Task: estimate the LDA result for wurtzite GaN with 12.5% Be and 12.5% Ge on the cation sublattice (cell and ions relaxed to zero stress, one Ga36Be6Ge6N48 SQS cell, single ferroelectric domain) (remark: not checked against measurements).
Answer: elastic constant C11 370 GPa, elastic constant C12 132 GPa, elastic constant C13 96 GPa, elastic constant C33 402 GPa and elastic constant C44 99 GPa